Simulation summary

Compound & Symmetry & System & Theory & Remark & Result & measured \\
\hline
cubic Ag₂HfSO₆ & Fm3̄m & - & r2SCAN & doubtful: two programs disagree under PBEsol & ΔE_f -1.40 eV per atom & - \\
rhombohedral CaB₂GeO₆ & R3̄ & - & PBEsol & - & single-crystal elastic constant C33 157.3 GPa; single-crystal elastic constant C44 52.35 GPa; VRH Poisson's ratio 0.279; v_L (polycrystal) 7.800 km/s; polycrystalline transverse sound velocity 4.318 km/s; Debye temperature Θ_D from the average sound velocity 664.4 K & - \\
tetragonal Ti₅W₄Ir & P4/mmm & - & r²SCAN-L & - & volume per atom 15.8 Å³ per atom & - \\
cubic Ba₂NbIrO₆ & Fm3̄m & - & r2SCAN & - & theoretical bandgap 1.61 eV & - \\
triclinic C₁₀H₆S₂ & P1̄ & lattice fixed to that of C₁₀H₆Se₂ & HSE06+D3 & - & theoretical bandgap 3.38 eV & - \\
Ti3AlC & Pm-3m & - & PBEsol & - & near-Fermi-level density of states (DOS, window half-width ≈ 0.2 eV) 0.584 states/eV per atom & - \\
hexagonal Co₂B₃ & P6₃/mmc & lattice fixed to that of Ru₂B₃ & PBEsol & - & near-Fermi-level density of states (DOS, window half-width ≈ 0.2 eV) 0.755 states/eV per atom & - \\
rhombohedral Sc₂SbS & R3̄m & - & GAM & - & near-Fermi-level density of states (DOS, window half-width ≈ 0.2 eV) 0.564 states/eV per atom; average electron speed at the Fermi level 4.155 10⁵ m/s & - \\
tetragonal Co₅PtCu & I4mm & - & BEEF-vdW & doubtful: it includes the strain energy of another functional's geometry & ΔE_f 0.08 eV per atom & - \\
POCl3 & Pmn21 & - & r²SCAN+D3(BJ) & - & median optical transition energy 10.59 eV & - \\
trigonal WMoAs₂Br₂ & P3m1 & under biaxial strain of -1% in the (0001) plane & DSH & - & theoretical bandgap 0.93 eV & - \\
tetragonal Ca₂SnGeO₆ & I4/m & lattice fixed to that of Ca₂TiGeO₆ & optB88-vdW & - & theoretical direct gap E_g,dir 2.338 eV & - \\
magnetite (ferrosoferric oxide) & Fd3̄m & [110] axis strained uniaxially by +1% & PBEsol & - & near-Fermi-level density of states (DOS, window half-width ≈ 0.4 eV) 0.508 states/eV per atom; spin polarisation in the vicinity of the Fermi level -67.54 %; largest local magnetic moment (spin contribution) 3.495 μB; energy difference ΔE with respect to the unstrained lattice 0.465 meV atom⁻¹; applied uniaxial stress (σ > 0 for tension) 1.572 GPa & unstrained Fe3O4 (Fd-3m): ordered moment 3.6 μB (single crystal, for Fe, 298 K, B (octahedral) site, possibly 1.2% Ti, room temperature uncertain) \\
AgCu4CoSn2 & Pmm2 & +1% biaxial strain in the (010) plane & optPBE-vdW & doubtful & net spin moment 0.11 μB/atom & - \\
orthorhombic Sr₂ZrPbO₆ & Pmma & - & r2SCAN & doubtful & harmonic average of the effective mass of holes over crystal directions 2.694 m_e & - \\
tetragonal Ca₃In₂O₆ & I4/mmm & at a pressure of 6 GPa & PBEsol & - & median optical transition energy 7.223 eV & - \\
cubic BaYPt₄ & F4̄3m & - & MACE-MPA-0 (machine-learned potential) & - & volume per atom 20.4 Å³ per atom & - \\
ScInPbCl6 & P312 & +1% uniaxial strain along [0001] & HSE06 & - & volume per atom 33.3 Å³ per atom & - \\
Cs2KRhCl6 & Fm-3m & - & PBEsol & without LO-TO splitting & highest Γ-point phonon frequency 328 cm⁻¹ & - \\
trigonal Mg₃Mn₃Se₂Te₄ & P3m1 & - & LDA & - & largest local magnetic moment (spin contribution) 4.682 μB & - \\
hexagonal YIr₂In & P6₃/mmc & [11̄00] axis strained uniaxially by +3% & PBEsol & - & theoretical bandgap 0.00 eV & - \\
tetragonal TiVGe & I4/mmm & - & PBEsol & - & ΔE_f -0.63 eV per atom & - \\
rhombohedral SrPdBr₆ & R3̄ & - & TASK & - & effective mass of electrons 2.35 m_e & - \\
MnCo2 & Fd-3m & on the lattice of TiCo2 & r2SCAN & - & net spin moment 2.42 μB/atom & - \\
hydrogen bromide phase III & - & under biaxial strain of -2.4% in the (001) plane & rev-vdW-DF2 & - & effective mass of electrons 0.36 m_e & - \\
cubic Pd₃Al & Fm3̄m & - & PET-OMat-S (machine-learned potential) & - & volume per atom 15.0 Å³ per atom & - \\
trigonal AgCuAu₃Sn₃ & P3m1 & under biaxial strain of -1.5% in the (101̄0) plane & r2SCAN & - & near-Fermi-level density of states (DOS, window half-width ≈ 0.2 eV) 0.376 states/eV per atom; direction-averaged in-plane stress σ_ip (positive for tension) -1.180 GPa & - \\
rhombohedral GaAl₄PAs₄ & R3m & - & LDA & - & effective mass of electrons 0.33 m_e & - \\
orthorhombic Sr₄Al₅Zn & Amm2 & - & PBEsol & doubtful: it relaxed to a cell whose proportions differ from the given one's by over 8% & volume per atom 27.8 Å³ per atom & - \\
tetragonal Hf₂NbGe₂ & P4/mbm & - & TPSS & - & volume per atom 18.0 Å³ per atom & - \\
GaBN2 & P3m1 & -2% biaxial strain in the (0001) plane & PBEsol & - & harmonic average of the effective mass of holes over crystal directions 0.730 m_e; energy difference ΔE with respect to the unstrained lattice 12.14 meV atom⁻¹; direction-averaged in-plane stress σ_ip (positive for tension) -11.52 GPa & - \\
tetragonal In₃Se & I4/mmm & - & HSE06 & - & near-Fermi-level density of states (DOS, window half-width ≈ 0.2 eV) 0.321 states/eV per atom; relative energy E_rel (reference: Imm2 structure) 86.08 meV atom⁻¹ & - \\